First-principles data

According to optB88-vdW//rev-vdW-DF2, layer of H adatoms on the Si-terminated (111) surface of C54-phase TiSi2 (surface cell area 1.36 nm²) (remark: not checked against measurements; the surface itself rearranges) has an average formation energy per adsorbate with respect to H2 gas, 13.2 adsorbates/nm² of -0.20 eV, an average formation energy per adsorbate with respect to H2 gas, 13.9 adsorbates/nm² of -0.19 eV, an average formation energy per adsorbate with respect to H2 gas, 17.6 adsorbates/nm² of -0.17 eV, an average formation energy per adsorbate with respect to H2 gas, 22.0 adsorbates/nm² of -0.16 eV and an average formation energy per adsorbate with respect to H2 gas, 23.5 adsorbates/nm² of -0.14 eV.
According to rev-vdW-DF2, Si-covered Mo(110) surface (atomic Si adlayer) (surface cell area 1.12 nm²) has an E_f per adsorbate at 16.9 nm⁻² (average, referenced to SiH4(g) and H2(g)) of -0.81 eV.
At the RPBE//rev-vdW-DF2 level, NbSi2(10-12)-Si surface carrying an atomic I adlayer (surface cell area 1.53 nm²) (remark: not checked against measurements) shows an average formation energy per adsorbate with respect to I2 gas, 0.7 adsorbates/nm² of -1.26 eV, an average formation energy per adsorbate with respect to I2 gas, 2.6 adsorbates/nm² of -1.23 eV, an average formation energy per adsorbate with respect to I2 gas, 3.9 adsorbates/nm² of -1.16 eV and an average formation energy per adsorbate with respect to I2 gas, 5.2 adsorbates/nm² of -1.13 eV.
At the RPBE//rev-vdW-DF2 level, cobalt adlayer on CoSi2(110) with mixed Co/Si termination (surface cell area 1.21 nm²) (remark: not checked against measurements; lies above a mixture of thinner and denser layers in rev-vdW-DF2) shows a mean formation energy per adsorbate at 7.4 per nm², against Co(s) of -0.35 eV and a mean formation energy per adsorbate at 12.4 per nm², against Co(s) of 0.08 eV.
At the r2SCAN+rVV10//rev-vdW-DF2 level, an adlayer of CH3C on Ru(10-15) (1.35 nm² cell) (remark: a forced packing, past saturation) shows an E_f per adsorbate at 12.6 nm⁻² (average, referenced to CH4(g) and H2(g)) of 2.17 eV.
At the optB88-vdW//rev-vdW-DF2 level, C adlayer on the mixed Al/Rh-terminated RhAl(110) surface (surface cell area 1.01 nm²) (remark: not checked against measurements; the surface itself rearranges; at best metastable in rev-vdW-DF2) shows an E_f per adsorbate at 7.9 nm⁻² (average, referenced to CH4(g) and H2(g)) of 3.28 eV, an E_f per adsorbate at 10.9 nm⁻² (average, referenced to CH4(g) and H2(g)) of 3.43 eV and an E_f per adsorbate at 11.9 nm⁻² (average, referenced to CH4(g) and H2(g)) of 3.54 eV.
According to optB88-vdW//rev-vdW-DF2, NH2/Rh(211) (surface cell area 1.07 nm²) (remark: the surface itself rearranges) has an E_f per adsorbate at 15.0 nm⁻² (average, referenced to NH3(g) and H2(g)) of 0.11 eV.
According to RPBE//rev-vdW-DF2, an adlayer of SiF on Ir(111) (1.03 nm² cell) (remark: the surface itself rearranges; at best metastable in rev-vdW-DF2; lies above a mixture of thinner and denser layers in rev-vdW-DF2) has a mean formation energy per adsorbate at 14.5 per nm², referenced to HF(g), SiH4(g) and H2(g) of -1.20 eV.
At the r2SCAN+rVV10//rev-vdW-DF2 level, an adlayer of NH2 on Ni/Si-terminated NiSi(111) (1.16 nm² cell) (remark: not checked against measurements) shows an E_f per adsorbate at 0.9 nm⁻² (average, referenced to NH3(g) and H2(g)) of -1.20 eV, an E_f per adsorbate at 3.5 nm⁻² (average, referenced to NH3(g) and H2(g)) of -1.17 eV, an E_f per adsorbate at 5.2 nm⁻² (average, referenced to NH3(g) and H2(g)) of -1.11 eV, an E_f per adsorbate at 6.9 nm⁻² (average, referenced to NH3(g) and H2(g)) of -0.88 eV, an E_f per adsorbate at 8.6 nm⁻² (average, referenced to NH3(g) and H2(g)) of -0.73 eV and an E_f per adsorbate at 10.4 nm⁻² (average, referenced to NH3(g) and H2(g)) of -0.65 eV.
At the r2SCAN+rVV10//rev-vdW-DF2 level, an adlayer of atomic N on Ru/Si-terminated CsCl-type RuSi(110) (0.97 nm² cell) (remark: not checked against measurements; the surface itself rearranges) shows an average formation energy per adsorbate with respect to N2 gas, 6.2 adsorbates/nm² of -0.16 eV, an average formation energy per adsorbate with respect to N2 gas, 8.2 adsorbates/nm² of -0.13 eV, an average formation energy per adsorbate with respect to N2 gas, 12.3 adsorbates/nm² of -0.05 eV, an average formation energy per adsorbate with respect to N2 gas, 14.4 adsorbates/nm² of 0.08 eV and an average formation energy per adsorbate with respect to N2 gas, 16.5 adsorbates/nm² of 0.16 eV.
At the RPBE//rev-vdW-DF2 level, an adlayer of MoCp on Mo/Si-terminated tetragonal MoSi2(110) (surface cell area 1.61 nm²) (remark: not checked against measurements; at best metastable in rev-vdW-DF2; a forced packing, past saturation) shows an average formation energy per adsorbed species at 5.6 per square nanometre, referred to solid molybdenum and the gases CH4 and H2 of 8.02 eV.
According to optB88-vdW//rev-vdW-DF2, an adlayer of atomic I on Si-terminated Mo3Si(110) (1.35 nm² cell) (remark: not checked against measurements) has an average formation energy per adsorbate with respect to I2 gas, 7.4 adsorbates/nm² of -1.28 eV.
At the RPBE//rev-vdW-DF2 level, CH(ads) on CoAl(110), mixed Al–Co termination (surface cell area 0.91 nm²) (remark: not checked against measurements) shows an E_f per adsorbate at 1.1 nm⁻² (average, referenced to CH4(g) and H2(g)) of 1.24 eV, an E_f per adsorbate at 4.4 nm⁻² (average, referenced to CH4(g) and H2(g)) of 1.24 eV and an E_f per adsorbate at 9.9 nm⁻² (average, referenced to CH4(g) and H2(g)) of 1.80 eV.
According to optB88-vdW//rev-vdW-DF2, an adlayer of SiH3 on Si-terminated IrSi(011) (axes b < a < c) (surface cell area 1.57 nm²) (remark: not checked against measurements; at best metastable in rev-vdW-DF2) has an E_f per adsorbate at 0.6 nm⁻² (average, referenced to SiH4(g) and H2(g)) of -1.28 eV, an E_f per adsorbate at 5.7 nm⁻² (average, referenced to SiH4(g) and H2(g)) of -1.02 eV and an E_f per adsorbate at 6.4 nm⁻² (average, referenced to SiH4(g) and H2(g)) of -0.93 eV.
According to rev-vdW-DF2, an adsorption layer of CH3C on the molybdenum/nitrogen-terminated (001) facet of beta-phase Mo2N (surface cell area 1.08 nm²) (remark: not checked against measurements; a forced packing, past saturation) has an E_f per adsorbate at 10.2 nm⁻² (average, referenced to CH4(g) and H2(g)) of 2.24 eV.
According to rev-vdW-DF2, a layer of adsorbed CH on aluminum-terminated Al3Ta (110) (surface cell area 1.4 nm²) (remark: not checked against measurements) has an E_f per adsorbate at 0.7 nm⁻² (average, referenced to CH4(g) and H2(g)) of 1.43 eV, an E_f per adsorbate at 2.2 nm⁻² (average, referenced to CH4(g) and H2(g)) of 1.38 eV, an E_f per adsorbate at 4.3 nm⁻² (average, referenced to CH4(g) and H2(g)) of 1.49 eV and an E_f per adsorbate at 6.5 nm⁻² (average, referenced to CH4(g) and H2(g)) of 1.57 eV.